Computed values

Mo2S3Se in #156, +1% strain applied along the [11-20] axis | PET-MAD-S 1.6+D3(BJ) (machine-learned potential) | volume 19 A^3/atom
SiO2 in P6222, -2% biaxial strain in the (0001) plane | WC | calculated bandgap energy 5.8 eV; vs experiment: unstrained SiO2 (phase not stated): band gap = 9.0 eV (300 K)
GeSiO4 in #1, ordered, space group P1, 50% unlike pairs | PBE | volume 16 A^3/atom
Ba3HfSn2O9 (barium hafnium tin oxide) in #164 | SevenNet-l3i5 (machine-learned potential) | isotropic shear modulus μ (Hill approximation) 92.21 GPa | Young's modulus E in the Hill approximation 228.8 GPa | elastic stiffness coefficient c11 268.9 GPa | elastic stiffness coefficient c12 85.31 GPa | elastic stiffness coefficient c13 86.58 GPa | elastic stiffness coefficient c33 268.9 GPa
Al6Se5S, sheet | LDA | calculated bandgap energy 1.9 eV
Li3Ge in Fm-3m | r2SCAN+D3(BJ) | average DOS within approximately ±0.2 eV of the Fermi level 0.312 states/eV per atom | mean magnitude of the group velocity on the Fermi surface 7.930 10⁵ m/s | isotropic shear modulus μ (Hill approximation) 27.33 GPa | Young's modulus E in the Hill approximation 65.60 GPa | elastic stiffness coefficient c11 51.27 GPa | elastic stiffness coefficient c12 29.01 GPa
Cs2SnGeI6 in #83 | PBE | unit-cell parameter a 8.597 Å | lattice parameter c 6.246 Å | D_calc 4.383 g/cc | mean nearest-neighbour (NN) spacing 3.243 Å | shortest Ge–X distance (X in the first shell) 3.000 Å | first-shell Ge bond distance (max.) 3.123 Å
Ta2NbCN2 in #156 | PBEsol | unit-cell parameter a 2.961 Å | lattice parameter c 8.572 Å | D_calc 12.63 g/cc | mean nearest-neighbour (NN) spacing 2.211 Å